First-principles data

Within r²SCAN on HSE06 geometries, a pair made of a substitutional magnesium impurity at the aluminum site and a substitutional silicon impurity at the aluminum site (Mg$_{Al}$–Si$_{Al}$) in alpha-aluminum(III) oxide in R$\bar{3}$c (charge +1, spin 1/2, about C1 symmetry, nucleus: O with 3 Al at 1.87 to 2.05 Å and 1 Mg at 2.33 Å, with the most spin) (remark: in a test radical the isotropic part was over 25% off the all-electron value) is found to have a ¹⁷O hyperfine coupling (A$_{xx}$ + A$_{yy}$ + A$_{zz}$)/3 of -78.0 MHz and an anisotropic part b of the ¹⁷O hyperfine interaction (A∥ = a$_{iso}$ + 2b) of -92.3 MHz.
Within PBEsol on HSE06 geometries, a pair made of a substitutional silicon impurity at the hafnium site and a substitutional tungsten impurity at the hafnium site (Si$_{Hf}$–W$_{Hf}$) in HfZrO$_{4}$ (hafnium zirconate) in Pc (polar orthorhombic phase, Hf and Zr in alternate (001) planes, charge +1, spin 1/2, about C1 symmetry, nucleus: O with 1 W at 2.08 Å and 2 Zr at 2.11 to 2.17 Å, 2.08 Å from the atom with the most spin) is found to have a ¹⁷O hyperfine coupling (A$_{xx}$ + A$_{yy}$ + A$_{zz}$)/3 of 0.40 MHz, an anisotropic part b of the ¹⁷O hyperfine interaction (A∥ = a$_{iso}$ + 2b) of -5.55 MHz, a ¹⁷O quadrupole coupling constant of -1.52 MHz and a spin density integrated over the atom's Voronoi cell of 0.044 electrons.
A pair made of a substitutional calcium impurity at the zirconium site and a substitutional tantalum impurity at the zirconium site (Ca$_{Zr}$–Ta$_{Zr}$) in m-zirconium(IV) oxide (charge 0, spin 1/2, about C1 symmetry, nucleus: O with 3 Zr at 2.04 to 2.18 Å, 2.8 Å from the atom with the most spin) was studied in PBEsol on HSE06 geometries (remark: this charge is never the stable one), where its ¹⁷O hyperfine coupling (A$_{xx}$ + A$_{yy}$ + A$_{zz}$)/3 equals -4.41 MHz, its anisotropic part b of the ¹⁷O hyperfine interaction (A∥ = a$_{iso}$ + 2b) equals -11.1 MHz, its ¹⁷O quadrupole coupling constant equals -1.26 MHz and its spin density integrated over the atom's Voronoi cell equals 0.070 electrons.
A pair made of a substitutional magnesium impurity at the titanium site and the hydrogen interstitial (Mg$_{Ti}$–H$_{i}$) in tetragonal strontium titanium trioxide (charge 0, spin 1/2, about C1 symmetry, nucleus: O with 2 Ti at 1.92 to 2.05 Å and 2 Sr at 2.66 to 2.69 Å, 2.55 Å from the atom with the most spin) was studied in DD-PBE0 on HSE06 geometries (remark: this charge is never the stable one; some of the distortion may be the host's own), where its ¹⁷O hyperfine coupling (A$_{xx}$ + A$_{yy}$ + A$_{zz}$)/3 equals -18.5 MHz, its anisotropic part b of the ¹⁷O hyperfine interaction (A∥ = a$_{iso}$ + 2b) equals -25.5 MHz, its ¹⁷O quadrupole coupling constant equals -2.70 MHz and its spin density integrated over the atom's Voronoi cell equals 0.156 electrons.
Within r²SCAN on HSE06 geometries, Ir on Hf's site in monoclinic HfO2 in P21/c (charge 0, spin 1/2, about C1 symmetry, nucleus: O with 1 Ir at 1.94 Å and 2 Hf at 2.06 to 2.16 Å, 1.94 Å from the atom with the most spin) (remark: in a test radical the isotropic part was over 25% off the all-electron value) is found to have a ¹⁷O hyperfine coupling (A$_{xx}$ + A$_{yy}$ + A$_{zz}$)/3 of -12.0 MHz and an anisotropic part b of the ¹⁷O hyperfine interaction (A∥ = a$_{iso}$ + 2b) of -13.9 MHz.
Within PBEsol on HSE06 geometries, a pair made of a substitutional zirconium impurity at the silicon site and a substitutional zirconium impurity at the silicon site (Zr$_{Si}$–Zr$_{Si}$) in low quartz (silicon(IV) oxide) (charge +1, spin 1/2, about C1 symmetry, nucleus: O with 1 Si at 1.62 Å and 1 Zr at 1.90 Å, 2.51 Å from the atom with the most spin) is found to have a ¹⁷O hyperfine coupling (A$_{xx}$ + A$_{yy}$ + A$_{zz}$)/3 of -3.71 MHz, an anisotropic part b of the ¹⁷O hyperfine interaction (A∥ = a$_{iso}$ + 2b) of -11.4 MHz, a ¹⁷O quadrupole coupling constant of -2.25 MHz and a spin density integrated over the atom's Voronoi cell of 0.069 electrons.
N on O's site next to Ti on Hf's site in HfSiO4 in I41/amd (charge 0, spin 1/2, about Cs symmetry, nucleus: O with 1 Si at 1.64 Å, 1 Ti at 2.02 Å and 1 Hf at 2.30 Å, 2.91 Å from the atom with the most spin, mean of 2 alike) was studied in r²SCAN on HSE06 geometries (remark: in a test radical the isotropic part was over 25% off the all-electron value), where its ¹⁷O hyperfine coupling (A$_{xx}$ + A$_{yy}$ + A$_{zz}$)/3 equals -4.68 MHz and its anisotropic part b of the ¹⁷O hyperfine interaction (A∥ = a$_{iso}$ + 2b) equals -2.97 MHz.
Within DD-PBE0 on HSE06 geometries, a pair made of a substitutional germanium impurity at the yttrium site and a substitutional germanium impurity at the yttrium site (Ge$_{Y}$–Ge$_{Y}$) in C-type yttrium sesquioxide (charge -1, spin 1/2, on the Y site with 6 O at a mean 2.28 Å and the Y site with 6 O at a mean 2.28 Å, about C1 symmetry, nucleus: O with 3 Y at 2.15 to 2.24 Å, 2.86 Å from the atom with the most spin) (remark: this charge is never the stable one) is found to have a ¹⁷O hyperfine coupling (A$_{xx}$ + A$_{yy}$ + A$_{zz}$)/3 of -56.5 MHz, an anisotropic part b of the ¹⁷O hyperfine interaction (A∥ = a$_{iso}$ + 2b) of -13.7 MHz, a ¹⁷O quadrupole coupling constant of -1.88 MHz and a spin density integrated over the atom's Voronoi cell of 0.101 electrons.